Simulation summary

Cd2HgZn2Te5 in R3m was studied in PET-OMAD-S+D3(BJ) (machine-learned potential), where its GH equals 15.71 GPa, its E_VRH equals 42.47 GPa, its C11 equals 68.52 GPa, its C12 equals 38.63 GPa, its C13 equals 32.79 GPa and its C33 equals 85.89 GPa.

Mg4Sn3GeN8 in P1 was studied in HSE06, where its lattice constant a equals 5.380 angstrom, its lattice parameter b equals 5.801 angstrom, its lattice constant c equals 6.807 angstrom, its density ρ equals 4.987 g cm⁻³ and its average nearest-neighbor distance ⟨dNN⟩ equals 2.000 angstrom.